Calculated properties

When the reaction O-AlMe2* + Me2NNH2 → O-AlMe(NHNMe2)* + CH4 (co-reactant's ligand exchange; following O-H* + AlMe3 → O-AlMe2* + CH4; the grafted Al is bonded to one O and one OH of the surface) on α-cristobalite SiO2(101) with a single-silanol surface concentration of 4.9 × 10¹⁴ cm⁻² (periodic cell with a 1.63 nm² cross section) is calculated with r²SCAN+rVV10 (remark: includes a rearrangement of the surface), the zero-point correction to the adsorption energy before reaction is 0.03 eV.